Simulation summary

bcc Ta(110) / bcc Mo(110) junction, bottom-to-top order, ≤2.4% strain, close-packed directions aligned by DFT-r2SCAN (remark: an idealized interface) → interlayer spacing (between the lower Ta and the upper Mo) 2.25 Å, shortest Ta-Mo distance (between the lower Ta and the upper Mo) 2.77 Å
bcc Mo(110) / bcc W(110) junction, bottom-to-top order, ≤0.3% strain, close-packed directions aligned by DFT-r2SCAN (remark: an idealized interface) → interlayer spacing (between the lower Mo and the upper W) 2.23 Å, shortest Mo-W distance (between the lower Mo and the upper W) 2.73 Å
the bcc W(110) / 1 atomic plane of hcp Ti(0001) / bcc W(110) junction, listed from the bottom up, matched at 15:14:15 surface cells, strained by up to 1.3%, close-packed rows parallel by DFT-r2SCAN (remark: an idealized interface; a layer is distorted or partly rebuilt) → interlayer spacing (between the lower W and the Ti) 2.26 Å, shortest W-Ti distance (between the lower W and the Ti) 2.69 Å
the hcp Ru(0001) / 4 atomic planes of rock-salt TaN(001) / hcp Ru(0001) junction, listed from the bottom up, matched at 15:10:15 surface cells, strained by up to 1.8%, each crystal's close-packed rows turned from the last one's by 4° then 4° by DFT-r2SCAN (remark: an idealized interface) → interlayer spacing (between the TaN and the upper Ru) 2.51 Å, shortest N-Ru distance (between the TaN and the upper Ru) 2.30 Å, shortest Ta-Ru distance (between the TaN and the upper Ru) 2.45 Å
hcp Ru(0001) / D513 Cu2Al3(11-20) junction, written bottom/top, 11:2 surface unit cells matched, mismatch strain up to 2%, each crystal twisted by 1° from the previous one (close-packed rows) by DFT-r2SCAN (remark: an idealized interface) → interlayer spacing (between the lower Ru and the upper Cu2Al3) 2.14 Å, shortest Ru-Al distance (between the lower Ru and the upper Cu2Al3) 2.47 Å, shortest Ru-Cu distance (between the lower Ru and the upper Cu2Al3) 2.57 Å
Si-terminated fluorite NiSi2(111) / 7 atomic planes of Ta-terminated rock-salt TaN(111) / Si-terminated fluorite NiSi2(111) junction, bottom layer first, near-coincidence cell with 3, 4 and 3 surface unit cells, strain no more than 3%, twist angles between neighbouring crystals' close-packed directions θ_1 = 30°, θ_2 = 30°, parallel lead orientations (no twin) by DFT-r2SCAN (remark: an idealized interface) → interlayer spacing (between the TaN and the upper NiSi2) 2.11 Å, shortest N-Si distance (between the TaN and the upper NiSi2) 3.33 Å, shortest Ta-Si distance (between the TaN and the upper NiSi2) 2.48 Å, shortest Ta-Ni distance (between the TaN and the upper NiSi2) 2.94 Å
the fcc Rh(111) / one sheet of graphene / fcc Rh(111) junction, listed from the bottom up, matched at 13:16:13 surface cells, strained by up to 0.8%, each crystal's close-packed rows turned from the last one's by 14° then 14°, the two leads aligned, taking the sheet's zigzag rows by r2SCAN+rVV10 (remark: an idealized interface; a layer is distorted or partly rebuilt) → interlayer spacing (between the lower Rh and the graphene) 2.45 Å, shortest Rh-C distance (between the lower Rh and the graphene) 2.08 Å
W-terminated WC-type WC(0001) / fcc Rh(111) junction, written bottom/top, 13:16 surface unit cells matched, mismatch strain up to 1.2%, each crystal twisted by 14° from the previous one (close-packed rows) by DFT-r2SCAN (remark: an idealized interface; a lower structure may exist) → interlayer spacing (between the lower WC and the upper Rh) 2.05 Å, shortest C-Rh distance (between the lower WC and the upper Rh) 3.41 Å, shortest W-Rh distance (between the lower WC and the upper Rh) 2.61 Å
bcc W(110) / 4 atomic planes of W2N (fcc metal with ordered N in half of its octahedral holes)(001) / bcc W(110) junction, layers given from bottom to top, coincidence supercell of 8:3:8 surface cells, strain ≤ 3%, close-packed directions rotated by 8° then 8° from one crystal to the next by DFT-r2SCAN (remark: an idealized interface; a layer is distorted or partly rebuilt; a lower structure may exist) → interlayer spacing (between the W2N and the upper W) 2.27 Å, shortest N-W distance (between the W2N and the upper W) 2.12 Å, shortest W-W distance (between the W2N and the upper W) 2.52 Å
the CsCl-type NiAl(110) / 11 atomic planes of Ta-terminated rock-salt TaN(111) / CsCl-type NiAl(110) junction, listed from the bottom up, matched at 8:11:8 surface cells, strained by up to 2.4%, each crystal's close-packed rows turned from the last one's by 8° then 8° by DFT-r2SCAN (remark: an idealized interface; a layer is distorted or partly rebuilt; a lower structure may exist) → interlayer spacing (between the lower NiAl and the TaN) 2.28 Å, shortest Al-N distance (between the lower NiAl and the TaN) 3.56 Å, shortest Al-Ta distance (between the lower NiAl and the TaN) 2.64 Å, shortest Ni-N distance (between the lower NiAl and the TaN) 3.44 Å, shortest Ni-Ta distance (between the lower NiAl and the TaN) 2.48 Å
rock-salt TiN(001) barrier layer of 4 atomic planes between fcc Rh(111) leads, bottom layer first, near-coincidence cell with 16, 11 and 16 surface unit cells, strain no more than 1.6%, twist angles between neighbouring crystals' close-packed directions θ_1 = 4°, θ_2 = 4°, leads mutually twinned by DFT-r2SCAN (remark: an idealized interface) → interlayer spacing (between the TiN and the upper Rh) 2.26 Å, shortest N-Rh distance (between the TiN and the upper Rh) 2.20 Å, shortest Ti-Rh distance (between the TiN and the upper Rh) 2.40 Å
fcc Cu(111)/bcc Ta(110)/fcc Cu(111) sandwich with 7 atomic layers of Ta, bottom layer first, near-coincidence cell with 14, 10 and 14 surface unit cells, strain no more than 2.1%, twist angles between neighbouring crystals' close-packed directions θ_1 = 9°, θ_2 = 9°, parallel lead orientations (no twin) by DFT-r2SCAN (remark: an idealized interface) → interlayer spacing (between the lower Cu and the Ta) 2.32 Å, shortest Cu-Ta distance (between the lower Cu and the Ta) 2.53 Å
hcp Ru(0001) / C11b WSi2(110) junction, listed bottom to top, 3:1 surface-cell match, strain ≤ 2%, close-packed rows parallel by DFT-r2SCAN (remark: an idealized interface) → interlayer spacing (between the lower Ru and the upper WSi2) 2.16 Å, shortest Ru-Si distance (between the lower Ru and the upper WSi2) 2.35 Å, shortest Ru-W distance (between the lower Ru and the upper WSi2) 2.69 Å
hcp Ru(0001) / 7 atomic planes of Ta-terminated rock-salt TaN(111) / fcc Cu(111) junction, layers given from bottom to top, coincidence supercell of 12:9:13 surface cells, strain ≤ 1.4%, close-packed directions rotated by 30° then 14° from one crystal to the next by DFT-r2SCAN (remark: an idealized interface; a lower structure may exist) → interlayer spacing (between the lower Ru and the TaN) 2.23 Å, shortest Ru-N distance (between the lower Ru and the TaN) 3.67 Å, shortest Ru-Ta distance (between the lower Ru and the TaN) 2.45 Å
fcc Ir(111) / 4 atomic planes of CsCl-type RuAl(110) / fcc Ir(111) junction, listed from the bottom up, matched at 15:8:15 surface cells, strained by up to 2.2%, close-packed rows parallel, the two leads twinned by DFT-r2SCAN (remark: an idealized interface) → interlayer spacing (between the RuAl and the upper Ir) 2.22 Å, shortest Al-Ir distance (between the RuAl and the upper Ir) 2.60 Å, shortest Ru-Ir distance (between the RuAl and the upper Ir) 2.58 Å
Ir2Si-terminated MnP-type IrSi(101) / 7 atomic planes of N-terminated rock-salt TiN(111) / Ir2Si-terminated MnP-type IrSi(101) junction, bottom layer first, near-coincidence cell with 4, 14 and 4 surface unit cells, strain no more than 1.5%, twist angles between neighbouring crystals' close-packed directions θ_1 = 9°, θ_2 = 9°, parallel lead orientations (no twin) by DFT-r2SCAN (remark: an idealized interface) → interlayer spacing (between the TiN and the upper IrSi) 1.93 Å, shortest N-Si distance (between the TiN and the upper IrSi) 1.75 Å, shortest N-Ir distance (between the TiN and the upper IrSi) 1.98 Å, shortest Ti-Si distance (between the TiN and the upper IrSi) 2.98 Å, shortest Ti-Ir distance (between the TiN and the upper IrSi) 2.91 Å
CsCl-type IrAl(110) / Ti-terminated rock-salt TiN(111) (7 atomic planes) / CsCl-type IrAl(110) junction, layers given from bottom to top, coincidence supercell of 6:10:6 surface cells, strain ≤ 1.3%, close-packed directions rotated by 19° then 19° from one crystal to the next by DFT-r2SCAN (remark: an idealized interface) → interlayer spacing (between the TiN and the upper IrAl) 2.37 Å, shortest N-Al distance (between the TiN and the upper IrAl) 3.56 Å, shortest N-Ir distance (between the TiN and the upper IrAl) 3.52 Å, shortest Ti-Al distance (between the TiN and the upper IrAl) 2.63 Å, shortest Ti-Ir distance (between the TiN and the upper IrAl) 2.48 Å
4 atomic planes of hcp Re(0001) sandwiched between two fcc Cu(111) electrodes, bottom layer first, near-coincidence cell with 16, 13 and 16 surface unit cells, strain no more than 1.1%, twist angles between neighbouring crystals' close-packed directions θ_1 = 14°, θ_2 = 14°, parallel lead orientations (no twin) by DFT-r2SCAN (remark: an idealized interface) → interlayer spacing (between the Re and the upper Cu) 2.30 Å, shortest Re-Cu distance (between the Re and the upper Cu) 2.51 Å
Mo(bcc)/Ru(hcp) interface in the (001)/(10-10) orientation, written bottom/top, 7:6 surface unit cells matched, mismatch strain up to 1.5%, each crystal twisted by 11° from the previous one (close-packed rows) by DFT-r2SCAN (remark: an idealized interface; a lower structure may exist) → interlayer spacing (between the lower Mo and the upper Ru) 0.20 Å, shortest Mo-Ru distance (between the lower Mo and the upper Ru) 2.26 Å
the fcc Cu(111) / 4 atomic planes of bcc W(110) / fcc Cu(111) junction, listed from the bottom up, matched at 9:7:9 surface cells, strained by up to 1.7%, each crystal's close-packed rows turned from the last one's by 7° then 7°, the two leads twinned by DFT-r2SCAN (remark: an idealized interface) → interlayer spacing (between the W and the upper Cu) 2.24 Å, shortest W-Cu distance (between the W and the upper Cu) 2.61 Å
Mo/TaN/Mo sandwich with bcc (110) metal and a 7-plane, N-terminated B1 TaN(111) interlayer, layers given from bottom to top, coincidence supercell of 6:5:6 surface cells, strain ≤ 0.9%, close-packed directions rotated by 19° then 19° from one crystal to the next by DFT-r2SCAN (remark: an idealized interface) → interlayer spacing (between the lower Mo and the TaN) 1.73 Å, shortest Mo-N distance (between the lower Mo and the TaN) 2.05 Å, shortest Mo-Ta distance (between the lower Mo and the TaN) 2.72 Å
the hcp Ti(0001) / fcc Cu(111) junction, listed from the bottom up, matched at 3:4 surface cells, strained by up to 0.3%, each crystal's close-packed rows turned from the last one's by 30° by DFT-r2SCAN (remark: an idealized interface) → interlayer spacing (between the lower Ti and the upper Cu) 2.27 Å, shortest Ti-Cu distance (between the lower Ti and the upper Cu) 2.50 Å
fcc Cu(001) / Al-terminated θ-CuAl2(001) junction, written bottom/top, 29:5 surface unit cells matched, mismatch strain up to 0.7%, each crystal twisted by 3° from the previous one (close-packed rows) by DFT-r2SCAN (remark: an idealized interface) → interlayer spacing (between the lower Cu and the upper CuAl2) 1.95 Å, shortest Cu-Al distance (between the lower Cu and the upper CuAl2) 2.33 Å, shortest Cu-Cu distance (between the lower Cu and the upper CuAl2) 2.48 Å
MnP-type NiSi(010) / Ta-terminated rock-salt TaN(111) (7 atomic planes) / MnP-type NiSi(010) junction, layers given from bottom to top, coincidence supercell of 3:10:3 surface cells, strain ≤ 2.3%, close-packed directions rotated by 7° then 7° from one crystal to the next by DFT-r2SCAN (remark: an idealized interface; a lower structure may exist) → interlayer spacing (between the TaN and the upper NiSi) 2.10 Å, shortest N-Si distance (between the TaN and the upper NiSi) 3.38 Å, shortest N-Ni distance (between the TaN and the upper NiSi) 3.28 Å, shortest Ta-Si distance (between the TaN and the upper NiSi) 2.51 Å, shortest Ta-Ni distance (between the TaN and the upper NiSi) 2.56 Å